Computed values

The (110) surface of Co17Ni12 (I-43m) was studied in r2SCAN, where its adsorption energy of O by r2SCAN equals -0.81 eV.

The (103) surface of TaCo2B2 (I4/mmm) (slab: large) was studied in r2SCAN, where its adsorption energy of O by r2SCAN equals -1.86 eV.

Within r2SCAN, the (110) surface of Th3Ni3Sn4 (I-43d) is found to have an adsorption energy of O by r2SCAN of -2.39 eV, an adsorption energy of C by r2SCAN of 2.20 eV and an adsorption energy of C less that of O by r2SCAN of 4.59 eV.

Within r2SCAN, the (210) surface of SrAg9Ga2 (I41/amd) is found to have an adsorption energy of O by r2SCAN of -0.591 eV, an adsorption energy of OOH by r2SCAN of 2.25 eV and an adsorption energy of O less that of OOH by r2SCAN of -2.84 eV.

a (101̄0)-oriented Sn₃Pt₂ surface (P6₃/mmc) was studied in r2SCAN, where its adsorption energy of O by r2SCAN equals 1.25 eV, its adsorption energy of CO by r2SCAN equals -0.91 eV and its adsorption energy of O less that of CO by r2SCAN equals 2.165 eV.

Within r2SCAN, a (110)-oriented AlFe surface (P4/mmm) (slab: large) is found to have an adsorption energy of O by r2SCAN of -1.145 eV.

a (001)-oriented Ni₂Co₁₃ surface (P1̄) was studied in r2SCAN, where its adsorption energy of O by r2SCAN equals -0.385 eV.

Within r2SCAN, the (102) surface of Fe4CoSiB2 (I4/mcm) (slab: large) is found to have an adsorption energy of O by r2SCAN of -0.866 eV.

Within r2SCAN, a (001)-oriented CdPt₅P surface (P4/mmm) is found to have an adsorption energy of O by r2SCAN of 0.137 eV, an adsorption energy of OOH by r2SCAN of 3.03 eV and an adsorption energy of O less that of OOH by r2SCAN of -2.90 eV.

a (0001)-oriented Cu₃Ni₅ surface (R3̄m) was studied in r2SCAN, where its adsorption energy of O by r2SCAN equals -0.07 eV, its adsorption energy of C by r2SCAN equals 2.11 eV and its adsorption energy of C less that of O by r2SCAN equals 2.186 eV.

a (100)-oriented pyrite-type FeTe₂ surface (Pa3̄) (slab: large) was studied in r2SCAN, where its adsorption energy of O by r2SCAN equals 1.43 eV.

a (112)-oriented Pt₂Ni₃Fe₃ surface (Pmmm) was studied in r2SCAN, where its adsorption energy of O by r2SCAN equals -0.746 eV.

Within r2SCAN, a (010)-oriented Mn₃LiO₆ surface (Cm) is found to have an adsorption energy of O by r2SCAN of 1.68 eV, an adsorption energy of OOH by r2SCAN of 3.02 eV and an adsorption energy of O less that of OOH by r2SCAN of -1.34 eV.

Within r2SCAN, AlMoGe (Fdd2) (slab: large) is found to have an adsorption energy of O by r2SCAN of -1.66 eV.

The (10-10) surface of InMo3Te3 (P63/m) was studied in r2SCAN, where its adsorption energy of O by r2SCAN equals 1.41 eV, its adsorption energy of C by r2SCAN equals 3.64 eV and its adsorption energy of C less that of O by r2SCAN equals 2.236 eV.

Within r2SCAN, the (110) surface of TiTa2Mo (F-43m) (slab: large) is found to have an adsorption energy of O by r2SCAN of -2.924 eV.

Within r2SCAN, a (110)-oriented G-phase Ni₁₆Hf₆Si₇ surface is found to have an adsorption energy of O by r2SCAN of -3.05 eV, an adsorption energy of C by r2SCAN of 1.12 eV and an adsorption energy of C less that of O by r2SCAN of 4.18 eV.

Within r2SCAN, a (110)-oriented Al₅Ir surface (I4/mcm) is found to have an adsorption energy of O by r2SCAN of -2.542 eV.

The (11-20) surface of Fe2Ga3 (P-3m1) was studied in r2SCAN, where its adsorption energy of O by r2SCAN equals -0.284 eV.

a (110)-oriented Pt₁₀Sr₂H surface (Cmm2) (slab: large) was studied in r2SCAN, where its adsorption energy of O by r2SCAN equals -0.37 eV.

Within r2SCAN, a (0001)-oriented Pt₂S₃ surface (R3̄m) is found to have an adsorption energy of O by r2SCAN of 1.61 eV, an adsorption energy of OH by r2SCAN of 1.94 eV and an adsorption energy of O less that of OH by r2SCAN of -0.34 eV.

Within r2SCAN, a (111)-oriented L12 Pd₃Fe surface (slab: large) is found to have an adsorption energy of O by r2SCAN of 0.51 eV, an adsorption energy of CO by r2SCAN of -1.49 eV and an adsorption energy of O less that of CO by r2SCAN of 1.995 eV.

The (001) surface of Sr2CuFeO3S (P4/nmm) was studied in r2SCAN, where its adsorption energy of O by r2SCAN equals 2.65 eV, its adsorption energy of OOH by r2SCAN equals 3.59 eV and its adsorption energy of O less that of OOH by r2SCAN equals -0.94 eV.

Within r2SCAN, a (110)-oriented Ga₄Co₅Mn surface (P4/mmm) is found to have an adsorption energy of O by r2SCAN of -0.76 eV, an adsorption energy of N by r2SCAN of -1.36 eV and an adsorption energy of N less that of O by r2SCAN of -0.602 eV.

a (210)-oriented NiNbAs surface (Pnma) was studied in r2SCAN, where its adsorption energy of O by r2SCAN equals -0.85 eV, its adsorption energy of N by r2SCAN equals -0.52 eV and its adsorption energy of N less that of O by r2SCAN equals 0.322 eV.

Within r2SCAN, a (112)-oriented Al₂HfGe surface (I4/mmm) is found to have an adsorption energy of O by r2SCAN of -1.775 eV.

Within r2SCAN, a (111)-oriented L12 Ni₃Ge surface (Pm3̄m) is found to have an adsorption energy of O by r2SCAN of 0.17 eV, an adsorption energy of N by r2SCAN of 0.03 eV and an adsorption energy of N less that of O by r2SCAN of -0.144 eV.

Within r2SCAN, a (011̄1)-oriented TaTiN surface (P3m1) is found to have an adsorption energy of O by r2SCAN of -3.536 eV.

Within r2SCAN, a (112̄1)-oriented FeMnAs surface (P6̄2m) is found to have an adsorption energy of O by r2SCAN of -0.98 eV, an adsorption energy of N by r2SCAN of -0.36 eV and an adsorption energy of N less that of O by r2SCAN of 0.619 eV.

a (110)-oriented InMoTi₂ surface (Fm3̄m) (slab: large) was studied in r2SCAN, where its adsorption energy of O by r2SCAN equals -3.061 eV.

Within r2SCAN, a (112̄1)-oriented Mo₂C surface (P3̄1m) is found to have an adsorption energy of O by r2SCAN of -1.97 eV, an adsorption energy of N by r2SCAN of -2.19 eV and an adsorption energy of N less that of O by r2SCAN of -0.221 eV.

a (110)-oriented OsMoTa₂ surface (Fm3̄m) was studied in r2SCAN, where its adsorption energy of O by r2SCAN equals -2.537 eV.